Calculated properties

Calculations on WCr₄Pt (F4̄3m) with r²SCAN yield a largest local spin moment inside an integration sphere of 0.61 μB, a mean spin-splitting energy over the uppermost 1 eV of the occupied bands of 0.123 eV, an average spin splitting in the lowest 1 eV of unoccupied states of 0.14 eV and a largest transport spin polarization of 18 %.
Calculations on LaFeC (Fmmm) with r²SCAN+rVV10 yield a largest local spin moment inside an integration sphere of 1.22 μB.
Calculations on MgCrB₄ (P6/mmm) with r²SCAN yield a largest local spin moment inside an integration sphere of 2.27 μB.
Calculations on RbTlMnCl₄ (P2₁/m) with r²SCAN+U+rVV10 yield a largest local spin moment inside an integration sphere of 4.28 μB.